Relaxed structures from a DFT study of interstitial V at the 30° Shockley partial in Si (Fd-3m)

They can include metastable forms and reference structures, such as a clean host or a free molecule. Learned potentials proposed many of the starting structures, and made any amorphous part.

The defect in the dipole's cell (Si576V, charge +2, net moment 3 μB), relaxed in r2SCAN:
577
Lattice="20.5541 -18.8822 0.9265 19.5229 18.8822 -0.7957 0 0 15.3992" pbc="T T T"
Si 11.992 9.029 -0.319
Si 27.564 9.823 -0.267
Si 16.499 5.89 -0.151
Si 25.382 6.673 -0.178
Si 25.36 9.021 -0.185
Si 14.232 9.809 -0.203
Si 14.259 12.176 -0.182
Si 16.55 3.534 -0.086
Si 23.222 3.531 -0.075
Si 23.172 5.882 -0.123
Si 18.724 6.669 -0.123
Si 18.706 9.025 -0.139
Si 20.929 9.807 -0.135
Si 20.939 12.163 -0.105
Si 23.158 12.949 -0.132
Si 16.5 12.953 -0.115
Si 23.194 15.305 -0.066
Si 21.015 2.74 -0.047
Si 16.56 15.313 -0.041
Si 18.803 16.104 -0.017
Si 12.379 -0.408 0.14
Si 18.911 -0.396 0.081
Si 14.551 0.392 0.067
Si 21.116 0.387 0.06
Si 12.422 -2.775 0.265
Si 25.756 -2.75 0.251
Si 28.087 -6.663 0.401
Si 10.285 -6.03 0.431
Si 10.284 -3.721 0.436
Si 30.324 -3.451 0.44
Si 30.322 -5.842 0.502
Si 8.048 -6.726 0.557
Si 5.877 -2.774 0.671
Si 32.595 -2.731 0.824
Si 5.953 -0.393 0.849
Si 3.788 0.409 0.941
Si 39.556 -0.41 1.068
Si 37.364 0.393 1.119
Si 4.067 2.763 1.163
Si 6.334 3.53 1.243
Si 32.814 -0.389 1.274
Si 6.378 5.894 1.319
Si 33.139 3.575 1.364
Si 33.149 5.968 1.458
Si 8.627 6.647 1.518
Si 30.879 2.829 1.614
Si 28.702 6.716 1.594
Si 28.684 9.057 1.634
Si 10.876 9.838 1.578
Si 9.185 -0.623 1.716
Si 10.949 2.695 1.68
Si 13.136 5.88 1.68
Si 26.502 5.899 1.74
Si 15.357 9.03 1.736
Si 24.25 9.801 1.749
Si 13.173 3.517 1.761
Si 26.536 3.547 1.77
Si 19.84 5.882 1.811
Si 15.366 6.669 1.758
Si 22.057 6.665 1.8
Si 22.035 9.018 1.787
Si 17.588 9.81 1.783
Si 24.253 12.149 1.775
Si 17.607 12.169 1.812
Si 19.837 12.953 1.829
Si 28.816 -0.393 1.935
Si 24.474 0.386 1.936
Si 17.677 2.745 1.862
Si 24.339 2.739 1.851
Si 19.894 3.528 1.867
Si 19.889 15.309 1.9
Si 22.114 16.106 1.883
Si 15.595 -0.397 2.041
Si 22.267 -0.402 1.976
Si 11.245 0.369 2.037
Si 17.8 0.393 2.003
Si 17.973 -16.122 2.094
Si 20.198 -15.317 2.08
Si 20.248 -12.961 2.149
Si 20.176 -3.534 2.112
Si 22.394 -2.754 2.117
Si 15.726 -2.75 2.127
Si 15.846 -12.155 2.209
Si 22.477 -12.177 2.167
Si 15.826 -9.802 2.222
Si 22.489 -9.818 2.196
Si 18.045 -9.023 2.191
Si 24.722 -9.04 2.244
Si 18.016 -6.669 2.178
Si 24.708 -6.679 2.222
Si 13.573 -5.899 2.24
Si 20.235 -5.889 2.169
Si 13.527 -3.546 2.192
Si 26.897 -3.532 2.218
Si 11.374 -9.048 2.326
Si 26.94 -5.894 2.3
Si 9.168 -2.882 2.327
Si 29.124 -2.717 2.299
Si 30.882 0.583 2.269
Si 29.201 -9.853 2.402
Si 11.375 -6.71 2.369
Si 31.45 -6.661 2.461
Si 6.941 -5.956 2.499
Si 6.961 -3.617 2.546
Si 33.699 -5.909 2.66
Si 33.744 -3.543 2.735
Si 7.256 0.366 2.697
Si 36.009 -2.772 2.816
Si 2.719 -0.408 2.86
Si 0.529 0.398 2.912
Si 36.29 -0.412 3.038
Si 34.113 0.369 3.123
Si 7.478 2.706 3.151
Si 34.217 2.749 3.313
V 32.022 4.429 3.426
Si 32.045 6.852 3.432
Si 9.748 3.433 3.536
Si 29.691 3.666 3.538
Si 9.753 5.825 3.477
Si 29.782 6.024 3.54
Si 11.992 9.029 3.532
Si 11.988 6.649 3.577
Si 14.23 9.813 3.649
Si 27.576 9.813 3.584
Si 14.316 2.738 3.728
Si 27.566 2.725 3.721
Si 16.493 5.885 3.699
Si 23.178 5.882 3.723
Si 18.719 6.667 3.727
Si 25.388 6.677 3.671
Si 18.705 9.024 3.71
Si 25.363 9.026 3.664
Si 20.928 9.808 3.715
Si 14.253 12.182 3.673
Si 20.945 12.165 3.742
Si 16.495 12.954 3.738
Si 23.166 12.951 3.716
Si 27.687 0.364 3.841
Si 21.022 2.742 3.801
Si 16.542 3.528 3.767
Si 23.23 3.53 3.775
Si 16.549 15.315 3.815
Si 23.216 15.308 3.779
Si 18.789 16.105 3.839
Si 18.954 -0.393 3.919
Si 25.506 -0.411 3.913
Si 14.438 0.388 3.949
Si 21.158 0.39 3.899
Si 21.281 -16.117 3.996
Si 16.895 -15.301 4.038
Si 23.522 -15.321 4.022
Si 19.058 -2.746 4.027
Si 12.225 -0.426 4.047
Si 16.938 -12.951 4.112
Si 23.579 -12.962 4.096
Si 19.156 -12.165 4.085
Si 19.151 -9.81 4.114
Si 21.375 -9.031 4.118
Si 21.35 -6.675 4.103
Si 16.911 -5.884 4.105
Si 23.577 -5.9 4.132
Si 16.849 -3.532 4.052
Si 23.519 -3.545 4.066
Si 12.415 -2.772 4.123
Si 25.74 -2.756 4.106
Si 25.821 -12.187 4.161
Si 25.845 -9.82 4.183
Si 12.51 -9.721 4.249
Si 14.744 -9.009 4.164
Si 14.698 -6.66 4.156
Si 28.085 -9.042 4.299
Si 28.091 -6.662 4.251
Si 10.241 -5.909 4.293
Si 30.33 -5.846 4.349
Si 10.224 -3.548 4.3
Si 30.342 -3.458 4.287
Si 8.044 -6.722 4.407
Si 5.918 -2.792 4.513
Si 6.133 -0.431 4.636
Si 32.626 -2.744 4.658
Si 3.926 0.391 4.744
Si 30.928 0.595 4.714
Si 32.984 -0.409 5.029
Si 39.496 -0.41 4.956
Si 37.301 0.393 5.023
Si 4.086 2.754 5.002
Si 6.348 3.519 5.077
Si 6.387 5.887 5.16
Si 30.932 2.841 5.388
Si 33.199 3.569 5.365
Si 33.158 5.972 5.357
Si 8.632 6.645 5.363
Si 10.875 9.84 5.429
Si 10.921 2.681 5.545
Si 13.126 5.87 5.533
Si 28.698 6.713 5.519
Si 28.682 9.055 5.5
Si 13.157 3.502 5.616
Si 26.494 5.9 5.592
Si 15.36 6.661 5.608
Si 22.059 6.665 5.647
Si 15.355 9.024 5.584
Si 22.034 9.017 5.635
Si 17.588 9.806 5.631
Si 24.249 9.799 5.6
Si 24.248 12.146 5.629
Si 28.977 -0.365 5.702
Si 17.682 2.747 5.708
Si 24.327 2.739 5.713
Si 19.897 3.529 5.715
Si 26.521 3.55 5.661
Si 19.842 5.883 5.657
Si 17.611 12.165 5.658
Si 19.841 12.951 5.675
Si 19.896 15.308 5.743
Si 22.123 16.106 5.723
Si 15.63 -0.397 5.846
Si 17.826 0.395 5.824
Si 24.437 0.386 5.837
Si 20.186 -15.317 5.932
Si 22.24 -0.404 5.856
Si 17.957 -16.122 5.951
Si 20.243 -12.96 6.006
Si 22.472 -12.172 6.021
Si 15.85 -12.148 6.046
Si 22.49 -9.813 6.048
Si 18.047 -9.021 6.045
Si 18.015 -6.668 6.035
Si 20.233 -5.89 6.023
Si 13.534 -3.549 6.041
Si 20.172 -3.535 5.966
Si 15.732 -2.751 5.97
Si 22.389 -2.756 5.972
Si 11.088 0.35 5.987
Si 15.829 -9.797 6.087
Si 24.724 -9.034 6.095
Si 24.715 -6.67 6.072
Si 13.578 -5.902 6.088
Si 26.95 -5.881 6.147
Si 26.915 -3.513 6.065
Si 29.155 -2.698 6.136
Si 11.373 -9.048 6.2
Si 11.377 -6.712 6.176
Si 29.202 -9.854 6.25
Si 31.445 -6.659 6.316
Si 9.142 -2.872 6.306
Si 6.934 -5.958 6.354
Si 6.943 -3.621 6.425
Si 33.691 -5.902 6.518
Si 33.732 -3.534 6.604
Si 35.996 -2.773 6.677
Si 2.78 -0.407 6.655
Si 0.587 0.397 6.721
Si 7.09 0.394 6.651
Si 36.163 -0.41 6.936
Si 9.141 -0.62 6.961
Si 7.449 2.724 7.022
Si 33.949 0.393 7.051
Si 34.211 2.745 7.258
Si 9.745 5.83 7.331
Si 32.017 6.726 7.291
Si 9.732 3.442 7.393
Si 29.843 3.561 7.386
Si 29.825 5.914 7.402
Si 11.984 6.649 7.428
Si 11.992 9.029 7.38
Si 27.564 9.822 7.435
Si 16.499 5.89 7.548
Si 25.38 6.673 7.526
Si 25.358 9.021 7.515
Si 14.232 9.809 7.496
Si 14.259 12.176 7.518
Si 27.842 0.414 7.64
Si 14.33 2.738 7.574
Si 27.657 2.758 7.56
Si 16.55 3.534 7.614
Si 23.219 3.531 7.632
Si 23.17 5.882 7.573
Si 18.724 6.669 7.576
Si 18.705 9.025 7.561
Si 20.929 9.807 7.565
Si 20.939 12.163 7.594
Si 16.501 12.95 7.584
Si 23.158 12.949 7.568
Si 23.194 15.305 7.634
Si 25.628 -0.4 7.734
Si 21.012 2.74 7.654
Si 16.563 15.309 7.658
Si 18.804 16.104 7.683
Si 21.291 -16.118 7.838
Si 12.379 -0.408 7.84
Si 18.911 -0.396 7.781
Si 14.551 0.392 7.767
Si 21.115 0.387 7.762
Si 16.893 -15.309 7.903
Si 23.531 -15.324 7.86
Si 23.584 -12.965 7.94
Si 19.14 -12.168 7.937
Si 16.84 -3.533 7.905
Si 23.529 -3.536 7.914
Si 19.048 -2.749 7.879
Si 16.916 -12.953 7.971
Si 25.826 -12.194 8.005
Si 19.151 -9.812 7.967
Si 25.846 -9.825 8.03
Si 14.713 -9.025 8.02
Si 21.375 -9.029 7.969
Si 14.685 -6.675 8.011
Si 21.356 -6.672 7.953
Si 16.896 -5.886 7.958
Si 23.583 -5.893 7.98
Si 12.422 -2.775 7.966
Si 25.756 -2.749 7.953
Si 12.501 -9.808 8.102
Si 28.084 -9.043 8.148
Si 28.087 -6.662 8.102
Si 10.285 -6.028 8.14
Si 10.284 -3.72 8.137
Si 30.328 -3.449 8.145
Si 30.323 -5.841 8.202
Si 8.048 -6.727 8.252
Si 5.877 -2.773 8.37
Si 32.598 -2.726 8.529
Si 5.952 -0.393 8.549
Si 3.787 0.408 8.64
Si 39.557 -0.411 8.767
Si 37.366 0.393 8.822
Si 4.064 2.763 8.861
Si 6.332 3.53 8.942
Si 32.817 -0.387 8.99
Si 6.377 5.894 9.019
Si 33.105 3.619 9.165
Si 33.143 5.955 9.187
Si 8.626 6.647 9.218
Si 28.69 6.725 9.319
Si 28.687 9.061 9.332
Si 10.875 9.838 9.277
Si 9.185 -0.623 9.417
Si 10.949 2.695 9.38
Si 30.904 2.863 9.35
Si 13.136 5.88 9.379
Si 26.499 5.896 9.439
Si 15.357 9.03 9.435
Si 13.173 3.517 9.461
Si 26.544 3.545 9.49
Si 19.841 5.882 9.51
Si 15.367 6.669 9.458
Si 22.058 6.665 9.5
Si 22.036 9.017 9.487
Si 17.589 9.809 9.483
Si 24.251 9.8 9.45
Si 24.254 12.148 9.474
Si 17.608 12.168 9.512
Si 19.837 12.952 9.528
Si 28.825 -0.386 9.645
Si 24.474 0.389 9.64
Si 17.677 2.746 9.562
Si 24.346 2.742 9.551
Si 19.894 3.528 9.569
Si 19.889 15.308 9.6
Si 22.114 16.105 9.583
Si 15.595 -0.397 9.741
Si 22.269 -0.401 9.677
Si 11.245 0.369 9.737
Si 17.8 0.393 9.704
Si 17.979 -16.121 9.803
Si 20.2 -15.318 9.779
Si 20.177 -3.533 9.812
Si 15.726 -2.75 9.828
Si 22.395 -2.753 9.818
Si 20.244 -12.962 9.851
Si 22.474 -12.177 9.867
Si 15.828 -12.148 9.909
Si 15.828 -9.801 9.933
Si 22.489 -9.818 9.897
Si 18.044 -9.02 9.893
Si 24.721 -9.041 9.943
Si 18.018 -6.668 9.88
Si 24.708 -6.679 9.922
Si 13.572 -5.901 9.944
Si 20.235 -5.887 9.87
Si 13.528 -3.548 9.892
Si 26.899 -3.531 9.919
Si 26.939 -5.894 10
Si 9.169 -2.882 10.029
Si 29.123 -2.712 10
Si 30.885 0.605 9.96
Si 29.2 -9.853 10.101
Si 11.385 -9.06 10.053
Si 11.377 -6.721 10.072
Si 31.45 -6.662 10.161
Si 6.942 -5.958 10.198
Si 6.961 -3.619 10.244
Si 33.699 -5.91 10.36
Si 33.747 -3.546 10.436
Si 7.255 0.365 10.397
Si 36.014 -2.779 10.515
Si 2.719 -0.408 10.559
Si 0.529 0.397 10.612
Si 36.294 -0.424 10.738
Si 34.13 0.375 10.83
Si 7.477 2.706 10.851
Si 34.211 2.755 11.016
Si 32.025 6.725 11.126
Si 9.747 3.433 11.236
Si 29.783 3.717 11.236
Si 9.753 5.824 11.176
Si 29.789 6.024 11.242
Si 11.992 9.029 11.231
Si 11.988 6.648 11.277
Si 14.23 9.812 11.349
Si 27.578 9.814 11.284
Si 14.317 2.738 11.428
Si 27.649 2.763 11.412
Si 16.494 5.885 11.399
Si 23.179 5.882 11.422
Si 18.721 6.667 11.427
Si 25.387 6.676 11.371
Si 18.705 9.024 11.41
Si 25.366 9.025 11.364
Si 20.929 9.807 11.415
Si 14.254 12.181 11.373
Si 20.946 12.164 11.442
Si 16.495 12.952 11.439
Si 23.167 12.95 11.415
Si 27.69 0.396 11.538
Si 21.025 2.742 11.501
Si 16.542 3.528 11.467
Si 23.234 3.529 11.475
Si 16.551 15.311 11.515
Si 23.216 15.307 11.479
Si 18.79 16.104 11.539
Si 18.954 -0.394 11.619
Si 25.519 -0.403 11.612
Si 14.438 0.388 11.648
Si 21.159 0.39 11.599
Si 21.282 -16.118 11.697
Si 16.889 -15.311 11.744
Si 23.522 -15.322 11.722
Si 19.057 -2.747 11.727
Si 12.225 -0.426 11.746
Si 16.925 -12.955 11.812
Si 23.577 -12.963 11.795
Si 19.143 -12.168 11.785
Si 19.15 -9.812 11.814
Si 21.373 -9.031 11.818
Si 21.351 -6.675 11.803
Si 16.905 -5.887 11.805
Si 23.577 -5.898 11.831
Si 16.849 -3.535 11.752
Si 23.522 -3.543 11.765
Si 12.415 -2.772 11.823
Si 25.742 -2.75 11.805
Si 25.819 -12.188 11.861
Si 12.513 -9.827 11.945
Si 25.844 -9.821 11.882
Si 14.716 -9.021 11.864
Si 14.696 -6.673 11.856
Si 28.084 -9.043 11.998
Si 28.091 -6.663 11.951
Si 10.244 -5.913 11.993
Si 30.329 -5.846 12.047
Si 10.226 -3.552 12
Si 30.341 -3.459 11.986
Si 8.046 -6.723 12.107
Si 5.919 -2.795 12.212
Si 6.133 -0.432 12.336
Si 32.626 -2.745 12.355
Si 3.926 0.39 12.444
Si 30.932 0.601 12.416
Si 32.982 -0.414 12.719
Si 39.497 -0.411 12.657
Si 37.303 0.392 12.721
Si 4.085 2.754 12.703
Si 6.348 3.519 12.777
Si 33.125 3.622 12.942
Si 6.386 5.887 12.859
Si 33.149 5.956 13.021
Si 30.934 2.855 13.058
Si 8.632 6.645 13.063
Si 10.874 9.839 13.128
Si 10.921 2.682 13.244
Si 13.126 5.87 13.233
Si 28.688 6.727 13.196
Si 28.687 9.062 13.202
Si 13.157 3.502 13.315
Si 26.538 3.547 13.334
Si 26.495 5.898 13.292
Si 15.361 6.661 13.308
Si 22.061 6.664 13.347
Si 15.355 9.024 13.284
Si 22.036 9.016 13.336
Si 17.588 9.805 13.332
Si 24.25 9.798 13.298
Si 24.249 12.146 13.329
Si 28.982 -0.367 13.387
Si 17.683 2.747 13.408
Si 24.341 2.742 13.41
Si 19.899 3.529 13.414
Si 19.844 5.883 13.358
Si 17.611 12.165 13.359
Si 19.841 12.951 13.375
Si 19.896 15.308 13.443
Si 22.124 16.106 13.423
Si 15.631 -0.397 13.546
Si 17.827 0.395 13.524
Si 24.439 0.389 13.532
Si 17.964 -16.122 13.648
Si 20.19 -15.317 13.635
Si 22.243 -0.403 13.555
Si 20.24 -12.96 13.702
Si 22.47 -12.172 13.72
Si 15.832 -12.146 13.747
Si 22.489 -9.813 13.746
Si 18.045 -9.019 13.743
Si 18.016 -6.668 13.732
Si 20.233 -5.888 13.722
Si 13.534 -3.551 13.74
Si 20.174 -3.534 13.665
Si 15.731 -2.751 13.669
Si 22.39 -2.754 13.67
Si 11.089 0.35 13.686
Si 15.829 -9.799 13.777
Si 24.723 -9.035 13.795
Si 24.714 -6.672 13.77
Si 13.577 -5.904 13.784
Si 26.949 -5.883 13.846
Si 26.914 -3.516 13.762
Si 29.15 -2.698 13.832
Si 29.201 -9.855 13.95
Si 11.386 -9.064 13.871
Si 11.381 -6.727 13.872
Si 31.445 -6.66 14.015
Si 9.143 -2.872 14.004
Si 6.935 -5.96 14.055
Si 6.944 -3.623 14.125
Si 33.691 -5.904 14.218
Si 33.732 -3.536 14.298
Si 35.995 -2.772 14.374
Si 2.781 -0.407 14.356
Si 0.588 0.397 14.421
Si 7.09 0.394 14.35
Si 36.161 -0.409 14.633
Si 9.142 -0.62 14.66
Si 33.946 0.395 14.735
Si 7.449 2.724 14.721
Si 34.196 2.754 14.811
Si 29.842 3.559 15.05
Si 9.746 5.83 15.03
Si 32.018 6.722 14.958
Si 9.732 3.442 15.092
Si 29.825 5.912 15.073
Si 11.984 6.649 15.128
Si 27.658 2.756 15.25
Si 27.844 0.412 15.324
Si 14.33 2.738 15.273
Si 25.63 -0.401 15.429
Si 21.293 -16.118 15.539
Si 16.887 -15.31 15.597
Si 23.533 -15.324 15.562
Si 23.585 -12.965 15.638
Si 19.141 -12.168 15.636
Si 16.84 -3.533 15.604
Si 23.529 -3.536 15.612
Si 19.048 -2.749 15.578
Si 16.918 -12.954 15.656
Si 25.827 -12.194 15.705
Si 19.151 -9.812 15.662
Si 25.846 -9.825 15.729
Si 14.713 -9.026 15.71
Si 21.375 -9.029 15.668
Si 14.685 -6.676 15.707
Si 21.356 -6.673 15.652
Si 16.896 -5.887 15.656
Si 23.582 -5.894 15.679
Si 12.501 -9.812 15.789
Si 28.084 -9.043 15.847
